Computed values

[r2SCAN+D3(BJ)-ATM] HfLa₂MgO₆ (R-3, no. 148): enthalpy of formation = -3.66 eV atom⁻¹
[r2SCAN+D3(BJ)-ATM] α-Ga2O3 (R-3c): enthalpy of formation = -2.10 eV atom⁻¹ [experiment: Ga2O3 (β, monoclinic, C2/m): formation enthalpy = -1089.1 kJ/mol, or -2.2576 eV/atom]